First-principles data

| Formula | Case | Theory | Remark | Electron barrier (interface that the polarization points away from) [eV] | Electron barrier (interface that the polarization points toward) [eV] | Hole barrier (interface that the polarization points away from) [eV] | Hole barrier (interface that the polarization points toward) [eV] |
|---|---|---|---|---|---|---|---|
| a shorted capacitor of tetragonal (P4mm) PbTiO3 (001) between SrO-ended SrRuO3(001) electrodes | 9 cation planes thick, ending in TiO2, cubic perovskite SrRuO3 strained to fit the film, abrupt single-domain model, polarity named as it started | PBEsol on r2SCAN+rVV10 geometries | the same calculation in HSE06 missed its lab check; the film is so thin that its interfaces distort its middle; the film lost most of its polarization as it relaxed; sensitive to spin | 0.51 | 0.49 | 0.96 | 0.99 |